Calculations on AlN(101̄0):OH,H (one OH per top Al, one H per top N) + 8.6 HCl nm⁻² (0.93 nm² cell) with r2SCAN+rVV10 (remark: a rebuilt layer, which a real surface needn't reach; the starting surface has a lower form) yield a HOMO level of the slab's upper half relative to vacuum of -6.51 eV and a LUMO energy of the top half of the slab with respect to the vacuum level of -2.61 eV.